DFT results

In6 S5 Te1, nanosheet by CHGNet 0.3.0 (machine-learned potential) (remark: doubtful: the cell and its end members may not have kept one structure) -> E_mix (reference: InTe and InS sheets of the same type) 5.818 meV atom⁻¹
In2 S1 Te1, nanosheet by GGA-PBE (remark: doubtful: it includes the strain energy of another functional's geometry) -> E_mix (reference: InTe and InS sheets of the same type) 10.32 meV atom⁻¹
In3Te2S, sheet by PET-OMat-S (machine-learned potential) (remark: doubtful: the cell and its end members may not have kept one structure) -> E_mix (reference: InTe and InS sheets of the same type) 5.834 meV atom⁻¹